Formula	Space group	Theory	Average volume per atom [Å³ per atom]
Al1 Cr1 O6 Ti1	P4_2nm, #102	r2SCAN+U	9.5